Computed values

Q: What does r²SCAN+rVV10 give for Bi3Sr4 (I-43d)?
A: The states at Fermi level with spin-orbit coupling is 0.40 per eV per atom.

Task: estimate the r²SCAN+rVV10 result for HgGeTe (P3m1).
Answer: states at Fermi level with spin-orbit coupling 0.24 per eV per atom